crystal	system	functional	remark	result
clean p(2×2)-reconstructed Si(100) surface with asymmetric dimers	band of the rock of CH3 bonded to C (mixed with the C-C stretch of CH3 bonded to C; rock of CH3 bonded to N; the lower in wavenumber of 2 such; 3 modes per cell) at the reacting site after the step Hf(NEtMe)4 → Hf(NEtMe)3* + NEtMe*, 1.2 nm² cell	DFT (PBEsol)	not checked against measurements; the product may have lower forms; rough, from few k-points	IR band intensity per simulation cell (sum over both field directions parallel to the surface) 22 km/mol
a-SiO2 (4.1 OH/nm²)	band of the antisymmetric Si-O stretch of O bonded to two Si (one mode per cell) at the reacting site before the step O-H* + O-SiH3* → (O)2SiH2* + H2 (earlier: SiH3(NiPr2) binds at O-H and loses NiPr2 as HNiPr2), 1.5 nm² cell	DFT (PBEsol)	not checked against measurements; one small patch, and a learned potential made the glass	absolute IR intensity A per cell (E-field perpendicular to the surface) 73 km/mol
β-Si3N4(0001) with NH2 and NH coverages of 6.0 and 6.0 nm⁻²	band of the rock of CH3 bonded to C (mixed with the Mo-N stretch of N bonded to C and Mo; the highest in wavenumber of 4 such; one mode per cell) at the reacting site after the step N-H* + Mo(NtBu)2(NMe2)2 → N-Mo(NtBu)2(NMe2)* + HNMe2, 1.5 nm² cell	DFT (PBEsol)	not checked against measurements; the product may have lower forms; rough, from few k-points	IR band intensity per simulation cell (sum over both field directions parallel to the surface) 8.9 km/mol
a-InGaZnO4 (6.9 OH/nm²)	band of the antisymmetric Si-C stretch of CH3 bonded to Si (mixed with the rock of CH3 bonded to Si; skeletal bend at Si bonded to two C, N and O; one mode per cell) at the reacting site before the step O-H* + O-SiMe2(NMe2)* → (O)2SiMe2* + HNMe2 (earlier: SiMe2(NMe2)2 binds at O-H and loses NMe2 as HNMe2), 1.2 nm² cell	DFT (PBEsol)	not checked against measurements; one small patch, and a learned potential made the glass	absolute IR intensity A per cell (E-field perpendicular to the surface) 43 km/mol
amorphous HfO2 with 6.7 OH per nm²	band of the bend of OH bonded to two Hf (the highest in wavenumber of 4 such; one mode per cell) at the reacting site after the step O-H* + MoO2Cl2 → O-MoO2Cl* + HCl, 1.2 nm² cell	DFT (PBEsol)	not checked against measurements; one small patch, and a learned potential made the glass; the product may have lower forms	absolute IR intensity A per cell (E-field perpendicular to the surface) 14 km/mol